DFT results

1. LaTaON2 (space group Pmc21): DFT-r2SCAN specific heat at constant volume at 298 K 0.271 J g⁻¹ K⁻¹
2. Ba3Ta2VO9 (space group P-3m1): r²SCAN+U specific heat at constant volume at 298 K 0.312 J g⁻¹ K⁻¹
3. Ba3AlSb3 (space group Cmce): r²SCAN+rVV10 specific heat at constant volume at 298 K 0.210 J g⁻¹ K⁻¹
4. Sr2Cu2HfS5 (space group C2/m): DFT-r2SCAN specific heat at constant volume at 298 K 0.361 J g⁻¹ K⁻¹
5. zavaritskite (BiOF): DFT-r2SCAN specific heat at constant volume at 298 K 0.275 J g⁻¹ K⁻¹
6. Ba3HfV2O9 (space group C2, monoclinic): r²SCAN+U specific heat at constant volume at 298 K 0.363 J g⁻¹ K⁻¹
7. Na5ErMo4O16 (space group I4_1/a, tetragonal): DFT-r2SCAN specific heat at constant volume at 298 K 0.540 J g⁻¹ K⁻¹
8. CsSbF6 (space group R-3, rhombohedral): DFT-r2SCAN specific heat at constant volume at 298 K 0.451 J g⁻¹ K⁻¹
9. NaDySe2 (space group R-3m, rhombohedral): r²SCAN+rVV10 specific heat at constant volume at 298 K 0.280 J g⁻¹ K⁻¹
10. Al2GeS (space group I-42d): DFT-r2SCAN specific heat at constant volume at 298 K 0.550 J g⁻¹ K⁻¹
11. Tb2Cu(SO4)2(OH)4 (space group P2_1/c, monoclinic): DFT-r2SCAN specific heat at constant volume at 298 K 0.500 J g⁻¹ K⁻¹
12. Lu(OH)2Cl (space group Pnma): r²SCAN+rVV10 specific heat at constant volume at 298 K 0.400 J g⁻¹ K⁻¹
13. SrMgGe (space group Pnma): DFT-r2SCAN specific heat at constant volume at 298 K 0.386 J g⁻¹ K⁻¹
14. Sr7CaPt2O12 (space group R32, rhombohedral): DFT-r2SCAN specific heat at constant volume at 298 K 0.370 J g⁻¹ K⁻¹
15. SrCa2WO6 (space group R3, rhombohedral): DFT-r2SCAN specific heat at constant volume at 298 K 0.441 J g⁻¹ K⁻¹
16. Ca5Sn2P6 (space group Pbam, orthorhombic): DFT-r2SCAN specific heat at constant volume at 298 K 0.480 J g⁻¹ K⁻¹
17. BaInAlTe4 (space group P4/nbm): r²SCAN+rVV10 specific heat at constant volume at 298 K 0.212 J g⁻¹ K⁻¹
18. Mg3V2O8 (space group R-3m, rhombohedral): DFT-r2SCAN specific heat at constant volume at 298 K 0.763 J g⁻¹ K⁻¹
19. Cd5Te4S (space group R3m): r²SCAN+rVV10 specific heat at constant volume at 298 K 0.219 J g⁻¹ K⁻¹
20. BaPdF4 (space group I4/mcm, tetragonal): DFT-r2SCAN specific heat at constant volume at 298 K 0.411 J g⁻¹ K⁻¹
21. Sr3BiRhO6 (space group R-3c, rhombohedral): DFT-r2SCAN specific heat at constant volume at 298 K 0.349 J g⁻¹ K⁻¹
22. MgCd4O5 (space group I4/m, tetragonal): DFT-r2SCAN specific heat at constant volume at 298 K 0.390 J g⁻¹ K⁻¹
23. Ti2Ru3As2 (space group R3m, rhombohedral): DFT-r2SCAN specific heat at constant volume at 298 K 0.292 J g⁻¹ K⁻¹
24. Sr2InRh3O8 (space group R3m, rhombohedral): DFT-r2SCAN specific heat at constant volume at 298 K 0.375 J g⁻¹ K⁻¹